Crystal	Symmetry	System	Functional	Result
Ti3AuC (titanium gold carbide)	No. 221	neutral vacant carbon site (Va_{C}), simulation box of 40 atoms	r2SCAN	mean outward shift of the defect site's first shell of neighbours 0.018 Å; largest shift of a host atom 0.018 Å
Pd2Si	P31m	Cd substituting for Pd (11-fold site), 1 in 18	HSE06	density of states within about 0.4 eV of the Fermi level 0.119 states/eV per atom
CaGa2As2O7	No. 155	neutral oxygen self-interstitial (O_{i}), simulation box of 36 atoms	LDA	computed widest gap near the Fermi level 3.415 eV; computed gap between filled and empty levels 3.415 eV
ZrNbAlC (zirconium niobium aluminum carbide)	No. 164	tin incorporated on the aluminum sublattice (Sn_{Al}), substituted fraction x = 1/8	HSE06	density of states within about 0.4 eV of the Fermi level 0.287 states/eV per atom
YSc2S3 (yttrium scandium sulfide)	No. 164	(10-10) slab, 12.9 Å slab	BEEF-vdW	density of states within about 0.2 eV of the Fermi level 0.585 states/eV per atom
Ir2Ni3 intermetallic	No. 166	(10-11) slab, 6.8 Å slab	PBEsol	net moment 0.29 μB per atom
TiNi7 intermetallic	No. 187	neutral vacant nickel site (Va_{Ni}) (site 2 of 3), simulation box of 24 atoms	GAM	density of states within about 0.4 eV of the Fermi level 1.241 states/eV per atom; spin polarisation near the Fermi level -43.53 %; net spin moment of the cell 5.027 μB; largest spin moment on one atom 0.582 μB
Fe2Pt4Ni3	C2/m	-	r2SCAN	energy of formation -0.24 eV per atom